Computed values

[HSE06-D3(BJ)//r2SCAN+rVV10] bare (10-10)-oriented AlN substrate, etch step SF4(g) → 2 F (each on 1 Al) + SF2 (on 1 N), with the surface's Al-N formed, and Al-N parted (SF4 breaking its S-F bond), periodic slab with a lateral area of 0.93 nm² (remark: crowded by its periodic images): calculated band gap of the thin slab before the reaction step, including surface states = 3.89 eV, vacuum-aligned HOMO level of the starting slab = -6.34 eV, lowest unoccupied level of the slab relative to the vacuum level before reaction = -2.45 eV, calculated thin-slab band gap including surface states with the products adsorbed = 3.98 eV
[PBE0-D3(BJ)/SMD//B3LYP-D4] HBr + Se(GeH3)(GeH2OH) → SeH(GeH3) + GeH2Br(OH) (in water), undissociated species, c = 1 mol/L, pure H2O as implicit solvent only (remark: checked against only a few measurements): reaction free energy at 25 °C = -27.8 kJ/mol
[r2SCAN] added Pt atom in a-Ni50Ta50, relaxation started from the biggest holes in the network, averaged over sites (remark: a learned potential made the glass): Bader partial charge of platinum at the transition state of the lowest-activation-energy hop = -1.44 e, V_B(Pt) at the TS of the lowest-E_a hop = 19.6 Å³, magnetic moment on Pt at the transition state for the lowest-energy-barrier hop = 0 Bohr magnetons, minimum Pt–neighbour separation at the saddle point of the most facile hop = 2.44 Å
[transition-state theory with Eckart tunneling on PW6B95-D3(BJ)//ωB97X-D3(BJ)] ligand redistribution SnH3Cl(g) + BH3(g) → SnH4(g) + BH2Cl(g) (remark: not checked against measurements; overstated, as the saddle lies below the reactants): log10 of the high-pressure-limit rate constant (cm³ molecule⁻¹ s⁻¹) at 100 °C = -12.4, log10 of the high-pressure-limit rate constant (cm³ molecule⁻¹ s⁻¹) at 200 °C = -12.5, log10 of the high-pressure-limit rate constant (cm³ molecule⁻¹ s⁻¹) at 300 °C = -12.5, log10 of the high-pressure-limit rate constant (cm³ molecule⁻¹ s⁻¹) at 400 °C = -12.5
[r2SCAN] a-InGaZnO (In:Ga:Zn = 1:2:1), O atom (bonded to 3 Ga; 3.12 Å from the defect) at an O vacancy with one H 2.4 Å away (charge -1; as H on metal; the missing O was bonded to 3 Ga; the metals nearest to the vacant site are Ga at 1.4 Å, Zn at 2.0 Å, Ga at 2.3 Å, Zn at 3.0 Å and Ga at 3.2 Å) (remark: not checked against measurements; a learned potential made the glass; metals trap two of the electrons, and in HSE06 such forms are almost never as stable as charge +1; without the cell's charged background, about 0.2 eV higher per unit of positive charge; with the core hole its sign may differ): O 1s binding energy shift in the initial-state approximation, relative to the O mean in the pristine film = 0.09 eV, O 1s binding energy shift without final-state effects, relative to the same atom in the absence of the defect = 0.22 eV
[RPBE] diffusion of the interstitial O along the coincidence interface of Al-terminated θ-CuAl2(001) with N-terminated WC-type TaN(0001), periodic interface cell with 3:15 surface cells, 15° between the lattices, TaN strain 0.1% × -3.7% (remark: the same calculation in r2SCAN missed its lab check; an idealized interface): migration barrier along [010] = 1.92 eV, migration barrier along [-100] = 1.92 eV, migration barrier along the easiest direction, referenced to bulk = 0.85 eV, migration barrier in the easiest direction minus the bulk's, plus the segregation energy = 0.08 eV
[r2SCAN] NiAl [#221], Ir impurity, chemical potentials bounded by the elemental phases or spontaneous vacancy formation, competing compounds not considered (remark: this method missed its lab check; this route is in doubt): activation energy for Al-vacancy-mediated diffusion at equilibrium under Ni-rich conditions, referenced to the most stable site = 3.63 eV, equilibrium E_a for Al-vacancy-assisted diffusion from the ground-state site, Al-rich = 6.79 eV
[r2SCAN+rVV10] amorphous Si36F8O68 representing fluorosilicate glass (SiOF) with 7 at.% F, reaction Si-O + H2S → Si-SH + H-O of one molecule with one Si-O bond, reactant complex, one 1.63 Å Si–O bond chosen for a low-energy product, attacked Si bonded to 4 O, leaving O bonded to 2 Si at 128° to the reacting bond (remark: the glass is a bond-switching model): net Bader charge of the silicon atom under attack = 3.27 e, net atomic charge of the leaving O from Bader analysis = -1.63 e, Bader charge on the S atom of the molecule = 0.06 e, Bader charge on the transferred H atom = -0.02 e